Calculated properties

| Crystal | Space group | Functional | Result |
|---|---|---|---|
| Nb4Mo | I4/m | PBEsol+DMFT | largest lasting moment of a d shell in the paramagnet 0.102 μB; largest instantaneous moment of a d shell 1.746 μB; mass enhancement of the quasiparticles 1.111 |
| AuAgSn₄ | C2/m, monoclinic | PET-OMat-S (machine-learned potential) | shear modulus (Hill average) 10.84 GPa; Young's modulus (Hill average) 30.58 GPa; energy relative to the Imma structure 2.42 meV/atom; Poisson's ratio (Hill average) 0.411; longitudinal speed of sound in a polycrystal 2.902 km/s; transverse speed of sound in a polycrystal 1.127 km/s |